Calculated properties

| formula | space group | system | functional | remark | calculated largest Eg near the Fermi energy [eV] | calculated E_LUMO − E_HOMO [eV] |
|---|---|---|---|---|---|---|
| Mg3ZnO4 | Pm-3m, #221 | neutral zinc-on-magnesium antisite defect, 32-atom cell | DFT-PBE | - | 2.015 | 2.015 |
| Zn3AlGaO6 | R3m, #160 | neutral native zinc interstitial, 33-atom cell | HSE06@PBE | - | 2.156 | 2.156 |
| Te5Se4 | P1, #1 | - | DFT (r2SCAN) | doubtful | 0.657 | 0.657 |
| HfZrS4 | C2/m | Bi substituting for Zr, 16.7% Bi | DFT (LDA) | - | 0.845 | 0.000 |